First-principles data

- hexagonal intermetallic ZrCuIn (space group P63mc, #186): WC (remark: without LO-TO splitting) ω_max(Γ) 227 cm^-1